Simulation summary

- dissociative electron capture by gaseous GeH₂F₂ to give GeHF₂ + H⁻: B2GP-PLYP-D3(BJ)//ωB97X-D3(BJ) (remark: not checked against measurements) thermochemical threshold at 0 K 2.98 eV
- bulk copper (Fm-3m), etch reaction Cu(s) + 2 HCl(g) + 2 PMe3(g) → CuCl2(PMe3)2(g) + H2(g): rev-vdW-DF2//r2SCAN+rVV10 (remark: only r2SCAN+rVV10 has a lab check's verdict) total reaction energy per atom removed -1.31 eV
- interstitial oxygen in an m-ZrO₂(010) stack contacted on both sides by TiN(001) electrodes, 2.1 Å from the outermost atomic plane of the electrode at interface 2, 9.2×10¹³ cm⁻²: r2SCAN meta-GGA (remark: one site in one model; the defect moves or rebonds away from this site; includes a wider rearrangement of the stack; only its sign was checked against measurements) electron injection barrier shift (positive = EWF increase) 0.13 eV
- ordered Hf₀.₅Zr₀.₅O₂ (No. 7), Va_Zr center, polar orthorhombic phase, Hf and Zr in alternate (001) planes, charge -3, spin 1/2, about C1 symmetry, nucleus: Zr with 7 O at 2.03 to 2.28 Å, 3.2 Å from the atom with the most spin: DD-PBE0 on HSE06 geometries (remark: this charge is never the stable one; the isotropic part lacks core polarization) anisotropic component (A∥ − A_iso)/2 of the ⁹¹Zr hyperfine tensor -0.15 MHz
- baddeleyite-type HfO₂, Moᵢ center, charge +3, spin 1/2, about C1 symmetry, nucleus: O with 1 Mo at 2.09 Å, 3 Hf at 2.10 to 2.28 Å and 1 O at 2.40 Å, 2.09 Å from the atom with the most spin: r2SCAN on HSE06 geometries (remark: in a test radical the isotropic part was over 25% off the all-electron value) ¹⁷O isotropic hyperfine coupling constant -7.45 MHz, anisotropic ¹⁷O hyperfine coupling constant b (A∥ = a + 2b) -4.89 MHz
- La-doped polar orthorhombic (Pca2_1) ZrO₂ with La on 6.25% of cation sites, compensating vacancies on 1.56% and uncompensated vacancies on 1.56% of the O sites, zero pressure, one Zr₃₀La₂O₆₂ SQS: r2SCAN+rVV10 (remark: not checked against measurements) calculated band-gap energy (counting any defect levels) 0.55 eV
- bare, unpassivated (110) GaAs, Cl atom (in Cl3Hf; bonded to Hf; one of 3 alike) of the adsorbed product of the step HfCl4 → HfCl3* + Cl*, adsorption density 0.74 nm⁻²: r2SCAN ΔSCF on r2SCAN+rVV10 geometries (remark: not checked against measurements; the product may have lower forms) Cl 2p3/2 binding energy shift relative to Cl bonded to Hf in gas-phase HfCl₄ -1.35 eV, Cl 2p3/2 binding-energy shift excluding final-state relaxation, relative to Cl bound to Hf in gaseous HfCl₄ 0.53 eV, screening contribution to the Cl 2p3/2 binding energy shift with respect to Cl bound to Hf in gaseous HfCl₄ -1.88 eV
- low-cristobalite SiO₂(101) carrying 4.9 surface-bound OCH₃ species per nm², reaction aniline → NHPh* + H* (by N-H scission, opening one of the surface's Si-O bonds), in-plane cell area 1.63 nm²: r2SCAN+rVV10 (remark: not checked against measurements) adsorbed-product state energy with respect to the isolated reactants 0.84 eV
- Mo(CO)₆/Si(110):H, with each top-layer Si bonded to a single H, intact molecule, surface coverage 0.80 nm^-2: HSE06-D3//r2SCAN+rVV10 (remark: not checked against measurements) binding energy to the surface (negative if bound) -0.42 eV
- dissociative electron attachment to gas-phase PdS producing Pd⁻ and S: r2SCAN-D4//ωB97X-D3(BJ) (remark: not checked against measurements) thermochemical threshold at 0 K 2.55 eV
- RuSi (No. 221), bound Cl–vacancy pair, with the vacancy on the Si site,, Cl coordination: 8 Ru + 6 Si, incl. E_f of the Si vacancy, μ_Cl from Cl₂(g), μ_Si from elemental Si: r2SCAN+rVV10 on rescaled r2SCAN geometries (remark: not checked against measurements) dissolution energy neglecting zero-point vibrations 4.05 eV, solution energy E_sol with r²SCAN ZPE 4.07 eV
- Ir(cyclo[CCH2CH2CHCHCH2CH2CH])(acac) adsorbed on Ir(111), acac: acetylacetonate: rev-vdW-DF2 shortest bond between an Ir atom of the adsorbate and an Ir atom of the surface 2.57 Å, smallest bond length between C of the adsorbate and Ir of the surface 2.10 Å, r_max(C–C), adsorbate-internal bonds 1.56 Å, max. Ir-O bond length (adsorbate) 2.32 Å, intramolecular C–O bond length of the adsorbed species 1.26 Å, max. Ir-C bond length (adsorbate) 2.18 Å
- single N atom inserted into amorphous TiSi, averaged over cells, tunneling neglected: r2SCAN + harmonic transition-state theory (remark: not checked against measurements; a site's energy may be too low, if the glass itself settled; mostly host atoms move at a saddle, so the prefactor is poor; for H in metallic glasses such barriers are mostly above the measured ones; a learned potential made the glass; may be off by several orders of magnitude) lg(D/(m²·s⁻¹)) at 25 °C -46.4, lg(D/(m²·s⁻¹)) at 100 °C -38.4, lg(D/(m²·s⁻¹)) at 400 °C -24.3
- amorphous phase of In-Ga-Zn-O with 10:1:1 cation stoichiometry, In atom (bonded to 5 O; 2.63 Å from the defect) at interstitial H (charge +1; as a hydroxyl; nearest metals Zn at 2.2 Å, In at 2.5 Å, In at 2.6 Å, In at 2.7 Å and In at 2.9 Å): r2SCAN meta-GGA (remark: not checked against measurements; a learned potential made the glass; without the cell's charged background, about 0.2 eV higher per unit of positive charge; with the core hole its sign may differ) initial-state chemical shift of the In 1s binding energy from its mean in the defect-free film 0.04 eV, In 1s binding energy shift in the initial-state approximation, relative to the same atom without the defect 0.07 eV
- Pca2₁ ZrO₂ with Y on 6.25% and Nb on 6.25% of the cation sites, (001) film, -2% biaxial strain, Zr₂₈Y₂Nb₂O₆₄ SQS cell, single domain, axis 1 = long axis, axis 3 ∥ P (fluorite reference): DFT (PBEsol) (remark: not checked against measurements) elastic tensor component C11 420 GPa, elastic tensor component C22 376 GPa, elastic tensor component C33 385 GPa, elastic tensor component C23 144 GPa, elastic tensor component C13 137 GPa, elastic tensor component C12 190 GPa
- a regular In-O bond near the interface of amorphous Al2O3 on amorphous InGaZn4O7, 2.0 Å into the amorphous InGaZn4O7 from interface 2, total charge 0, reaction: In-O + H2O → In-OH + H-O: RPBE (remark: one path at one site in one model; more than one step, with one saddle converged; not checked against measurements) Ea,fwd 0.99 eV, activation energy for the reverse reaction, Ea,r 0.54 eV
- amorphous In-Zn oxide (In:Zn = 5:1), In atom (neighbours O at 2.11, 2.13, 2.14, 2.19 and 2.24 Å; H at 1.92 Å; nearest metal In at 3.07 Å; 1.92 Å from the defect) at interstitial H (charge -1; as H on metal; nearest metals In at 1.9 Å, In at 1.9 Å, In at 2.1 Å, In at 3.0 Å and In at 3.2 Å): r2SCAN meta-GGA (remark: not checked against measurements; a learned potential made the glass; usually not the lowest form at this charge; without the cell's charged background, about 0.2 eV higher per unit of positive charge; with the core hole its sign may differ) initial-state chemical shift of the In 1s binding energy from its mean in the defect-free film -0.12 eV, In 1s binding energy shift in the initial-state approximation, relative to the same atom without the defect 0.02 eV
- Au (No. 225), self-supporting film (orientation (111), thickness 4.05 nm), 17 monolayers, 300 K, transport along [12̄1]: PBEsol on rescaled r2SCAN geometries (remark: not checked against measurements) width-normalised ballistic conductance for a chemical potential shift of -0.2 eV 42.7 G₀/nm, width-normalised ballistic conductance for a chemical potential shift of -0.1 eV 43.2 G₀/nm, width-normalised ballistic conductance for a chemical potential shift of +0.1 eV 44.0 G₀/nm, width-normalised ballistic conductance for a chemical potential shift of +0.2 eV 44.4 G₀/nm
- vitreous Si₂N₂O, reaction Si-N + NH3 → Si-NH2 + H-N of one molecule with one Si-N bond, in the reaction product formed at one typical 1.75 Å bond, where the attacked Si had 4 N ligands and the departing N bound 3 Si at 90° and 151° to that bond: r2SCAN+rVV10 (remark: a learned potential made the glass) d(Si–N) between the attacked and leaving atoms 2.89 Å, distance between the attacked Si and the N of the molecule 1.67 Å, distance of the transferred hydrogen atom from the molecule's nitrogen atom 2.43 Å, distance d(N–H) between the leaving and transferred atoms 1.02 Å
- α-Sb₂Zr, DFT-r2SCAN optimised structure, c0 < a0 < b0: r2SCAN + spin-orbit coupling + Boltzmann transport with a constant mean free path (remark: the same calculation in r2SCAN missed its lab check; the mean Hall coefficient's sign depends on the scattering that is assumed; so anisotropic that a polycrystal's value can lie far from the mean) weak-field ordinary Hall coefficient at 295 K with the magnetic field along the a axis 24.3 ×10⁻¹⁰ m³/C, normal Hall coefficient at 295 K (low field along b, negative for n-type conduction) 20.2 ×10⁻¹⁰ m³/C, initial slope dρ_H/dB of the ordinary Hall resistivity at 295 K for B ∥ c (negative if electron-like) -49.3 ×10⁻¹⁰ m³/C, 295 K ordinary Hall coeff. (low field, avg. over directions, − for electrons, + for holes) -1.57 ×10⁻¹⁰ m³/C
- gaseous Y(iPr-fmd)2⁻, singlet, anion of: bis(N,N'-diisopropylformamidinato)yttrium: ωB97M-V//ωB97X-D3(BJ) (remark: a ground state's spin is unsure; more diffuse functions might bind the anion more; the ion is at best metastable) ΔE(singlet → triplet) excluding zero-point energy 0.39 eV
- (Zn, Si)-codoped w-GaN with Zn on 12.5% and Si on 12.5% of cation sites, fully relaxed, one Ga₃₆Zn₆Si₆N₄₈ SQS, lowest unconstrained polarization switching pathway found for 48 f.u.: DFT-LDA (remark: not checked against measurements) transition-state energy for polarization switching, relative to the initial polar state 104.7 meV per formula unit
- Ge (No. 227), (100) biaxial tension, equal in-plane strains, zero out-of-plane normal stress: r2SCAN meta-GGA Ge–Ge bond length (most elongated bond, biaxial strain ε = 19%) 2.637 Å, Ge–Ge bond length (most elongated bond, biaxial strain ε = 20%) 2.638 Å
- isolated neutral Os–Bi diatomic system, lowest state found, E(AB) − E(A) − E(B): scalar-relativistic LDA (remark: not checked against measurements) interaction energy at a separation of 0.45 Å 8190.6 eV, interaction energy at a separation of 0.5 Å 5687.1 eV, interaction energy at a separation of 0.6 Å 2968.6 eV, interaction energy at a separation of 0.7 Å 1666.4 eV, interaction energy at a separation of 0.8 Å 976.6 eV, interaction energy at a separation of 0.9 Å 592.9 eV
- isolated neutral In–Ta diatomic system, different orbitals for different spins, lowest state found: scalar-relativistic ωB97M-V (remark: unlike r2SCAN's) Nα − Nβ at R = 0.45 Å 0.00, Nα − Nβ at R = 0.5 Å 0.00, Nα − Nβ at R = 1 Å 2, Nα − Nβ at R = 1.6 Å 2, Nα − Nβ at R = 1.8 Å 0.00, Nα − Nβ at R = 2 Å 0.00
- amorphous phase of In-Ga-Zn-O with 3:1:2 cation stoichiometry, O atom (neighbours In at 2.05 Å (which has 4 O), In at 2.13 Å (6 O), In at 2.16 Å (5 O); 2.76 Å from the defect) at an O vacancy (charge +1; the missing O was bonded to 2 In and 1 Ga; nearest metals In at 1.9 Å, In at 2.1 Å, Ga at 2.3 Å, In at 3.3 Å and In at 3.7 Å): HSE06 on r2SCAN geometries (remark: a learned potential made the glass; it may ionize in a larger cell; this form is never the stable one in HSE06) atomic s spin population ρs in the PAW sphere 0.006 electrons, spin-up minus spin-down p occupancy of the atom's PAW sphere 0.054 electrons
- reaction MoH2Cp2* + H* → MoH2(Cp)* + CpH* on Mo(110) precovered with 11.4 H per nm², slab cell with a surface area of 1.75 nm²: harmonic transition-state theory on r2SCAN+rVV10//rev-vdW-DF2 (remark: the same calculation in rev-vdW-DF2 missed its lab check on clean surfaces' barriers; an adsorbed state may be short-lived; the barrier may be far too high, as the path may not begin at the reactant's lowest pose; the barrier may be too low, as DFT didn't follow the whole path; DFT didn't follow the whole path; may be too fast, as any rise to the separated fragments isn't counted) log10 k_fwd (s⁻¹ per site, unit coverages) at 200 °C -7.4, log10 k_fwd (s⁻¹ per site, unit coverages) at 300 °C -3.8, log10 k_fwd (s⁻¹ per site, unit coverages) at 400 °C -1.2
- amorphous phase of In-Ga-Zn-O with 2:3:1 cation stoichiometry, In atom (bonded to 6 O at 2.03 to 2.62 Å), undefected host, quenched structure no. 2: r2SCAN meta-GGA (remark: such values missed their lab check, which had only other elements; a learned potential made the glass) ¹¹⁵In C_Q -261 MHz, EFG tensor asymmetry 0.78
- 4H-SiC(0001), with one OH on each top Si atom, reaction OH* + aniline → NHPh* + H2O, 0.98 nm² cell, gas at 10 Pa: transition-state theory on HSE06-D3(BJ)//r2SCAN+rVV10 (remark: not checked against measurements; on the hexagonally stacked one of this polytype's two terraces; with estimated vibrations) Ea for desorption of the gaseous product (Arrhenius, 250 °C) 0.44 eV, log10 of the desorption rate constant of the gaseous product in s⁻¹ at 250 °C 12.2
- phosphosilicate glass (P/Si molar ratio 0.125, simulated as Si₃₂P₄O₇₄), reaction Si-O + HF → Si-F + H-O of one molecule with one Si-O bond, lowest of all such bonds tested: rev-vdW-DF2 on r2SCAN+rVV10 geometries (remark: barely checked against measurements; the glass is a bond-switching model; probably about 0.2 eV too low, to judge by coupled cluster on molecules; the molecule may have easier ways to react) energy of the transition state with respect to the separated reactants (free molecule and glass) 0.46 eV
- reactant complex of the gas-phase abstraction Pt(CH3)2(cod) + Cl → Pt(cyclo[CH2CH2CHCHCH2CHCHCH])(CH3)2 + HCl, doublet; cod: 1,5-cyclooctadiene: ωB97M-V//ωB97X-D3(BJ) (remark: not checked against measurements) enthalpy at 298 K with respect to the infinitely separated reactants -141.0 kJ mol⁻¹
- hydroxylated monoclinic ZrO₂ (1̄11) surface with a bridging OH density of 4.5 nm⁻², reaction Ru(tmm)(CO)3 → Ru(tmm)(CO)2* + CO (Ru(tmm)(CO)3 = tricarbonyl(trimethylenemethane)ruthenium), in-plane cell area 1.33 nm²: rev-vdW-DF2//r2SCAN+rVV10 (remark: not checked against measurements) adsorbed-product state energy with respect to the isolated reactants 0.61 eV, reaction energy from the separated reactants to the separated products 0.65 eV, product desorption energy 0.05 eV